PET-MAD-S 1.6 (machine-learned potential) gives SnCdSeTe [#123] a formation energy of -0.4 eV/atom.
PET-MAD-S 1.6+D3(BJ) (machine-learned potential) predicts that BiSbI₆ [#146] has a formation energy of -0.7 eV/atom.
PBEsol predicts that Pb₂CaMoO₆ [#225] has a formation energy of -1.9 eV/atom.
PBE gives LuNiGe [Pnma] a formation energy of -0.8 eV/atom.